Calculated properties

We ran r2SCAN on r2SCAN+rVV10 geometries on a Cl atom (bonded to 3 Ta of the surface; one of 3 alike) of reacted MoCl5 (split into Cl2Mo (on Ta) and 3 × Cl (on Ta)) on bare θ-TaN(0001), ending in Ta (coverage 1.12 per nm²) (remark: the surface is metastable, as it has a lower form; other products may be lower) and found that its net Bader charge of the chlorine atom in the ground state is -0.66 e, its Q_Bader of Cl (final state, incl. core-hole charge) is -0.13 e, its gain in QTAIM electron population of the adsorbate due to the core hole (exaggerates the charge transfer) is 0.54 and its peak-to-peak variation of the initial-state chlorine 2p3/2 shift among like atoms is 0.16 eV.